{"formula": "CuW3", "sg": "P2/m, no. 10", "xc": "PET-OMAD-S (machine-learned potential)", "average volume per atom [Å^3/atom]": 14.8}
{"formula": "Au2Sc", "sg": "I4/mmm, no. 139", "xc": "PET-OMAD-S (machine-learned potential)", "average volume per atom [Å^3/atom]": 17.8}